When the (2 1 1) Zr5TaSi4 surface (space group #83) is calculated with r2SCAN, the electron work function is 3.8 eV.

When the (21-30) Ta2CuGa3 surface (space group #194) is calculated with PBEsol, the electron work function is 4.4 eV.

We ran PBEsol on the (1 0 1) CaPtCu surface (space group #74) and found that its electron work function is 2.9 eV.

We ran PBEsol on the (100) surface of Hf4NiGa (space group P4/mcc) (no spin) and found that its electron work function is 4.2 eV.

When the (310) surface of Sc5Bi4Te (space group I4/m) is calculated with r2SCAN+rVV10, the electron work function is 3.9 eV.

We ran r2SCAN on the (10-13) CaLaAl surface (space group #194) and found that its electron work function is 3.0 eV.

When the (1 0 -1) Sb3Te2Se2 surface (space group #12) is calculated with r2SCAN+rVV10, the electron work function is 4.1 eV.

When the (10-10) Ti4SnC3 surface (space group #194) is calculated with r2SCAN, the electron work function is 3.9 eV.

We ran r2SCAN on the (1 1 2) Hf4Re3Al surface (space group #47) and found that its electron work function is 4.5 eV.

When the (1 5 0) CrB-type TaB surface is calculated with r2SCAN, the electron work function is 4.6 eV. In experiments on TaB (Cmcm), the work function is 2.9 eV.

When the (1 0 0) Pt3Cd2 surface (space group #83) is calculated with r2SCAN, the electron work function is 4.6 eV.

We ran r2SCAN on the (0 1 1) Tb2NiRh2 surface (space group #64) (non-spin-polarized) and found that its electron work function is 3.4 eV.

We ran r2SCAN+rVV10 on the (21-30) surface of Ta3AsTe3 (space group P63/m) and found that its electron work function is 4.6 eV.

We ran PBEsol on the (201) surface of Ti5Te (space group C2/m) and found that its electron work function is 3.5 eV.

When the (10-12) BaAl2Si2 surface (space group #164) is calculated with r2SCAN, the electron work function is 2.8 eV.

We ran r2SCAN on the (1 1 -1) Mn2Al2Ge surface (space group #12) and found that its electron work function is 4.1 eV.